Simulation summary

Within DFT-PBEsol, Mn3FeNi4 (space group I4/mmm) is found to have a net moment of 2.01 μB/atom.
Within DFT (r2SCAN), AcAgTeO$_6$ (space group P312, #149) is found to have a volume of 15.0 Å³/atom.
Within r²SCAN+rVV10, Mo7Co6 (space group R-3m) is found to have a calculated band gap of 0.00 eV.
Within PET-OMAD-S (machine-learned potential), CuAl$_4$Sb$_4$Te (space group Cm, #8) is found to have an energy of formation of -0.08 eV/atom.
Ti$_8$Fe$_6$IrPt (space group I4/mmm, #139) was studied in DFT (r2SCAN), where its bulk modulus equals 209 GPa.
K3Ag3SbAs (space group R3m) (at 6 GPa) was studied in PET-OMat-S (machine-learned potential), where its volume equals 25.4 Å³/atom.
Sr$_2$CoGe (space group R3m, #160) was studied in PBEsol+SOC, where its density of states within about 0.2 eV of the Fermi level equals 1.029 states/eV per atom.
Within DFT (LDA), ScAuGa (space group P-6m2) is found to have a density of states within about 0.2 eV of the Fermi level of 0.659 states/eV per atom and a mean Fermi velocity of 4.439 10⁵ m/s.